DFT results

1. NbCrN on AlGaAs2(001): r2SCAN with HSE06 band edges (remark: this method failed its lab check) Schottky barrier height for electrons 0.77 eV, Schottky barrier height for holes 0.97 eV